orthorhombic ordered TiGe1.5Si0.5 (space group C222_1) was studied in r²SCAN, where its plasma energy (a) equals 5.2 eV, its plasma energy (b) equals 5.0 eV and its plasma energy (c) equals 4.9 eV.
Within r²SCAN, orthorhombic Hf2TiN (space group Immm) is found to have a plasma energy of 3.7 eV, a root mean square Fermi speed of 0.43 ×10⁶ m/s, a coupling weighted logarithmic mean phonon energy of 19 meV, a coupling weighted root mean square phonon energy of 29 meV, a lambda times mean square phonon energy of 270 meV² and a phonon energy below which half of lambda lies of 16 meV.
Within PBEsol + spin-orbit coupling, tetragonal SrAuIn2Ge (space group I4mm) is found to have a plasma energy of 4.4 eV, a root mean square Fermi speed of 0.86 ×10⁶ m/s, a coupling weighted logarithmic mean phonon energy of 9.1 meV, a coupling weighted root mean square phonon energy of 12 meV, a lambda times mean square phonon energy of 45 meV² and a phonon energy below which half of lambda lies of 9.5 meV.
Within r²SCAN, cubic Nb6RuIn (space group Pm-3) is found to have a plasma energy of 3.5 eV, a root mean square Fermi speed of 0.33 ×10⁶ m/s, a states of both spins at Fermi level of 0.76 per eV per atom, an electron phonon coupling lambda of 0.63, a transport electron phonon coupling of 0.63 and a phonon energy below which half of the transport coupling lies of 17 meV.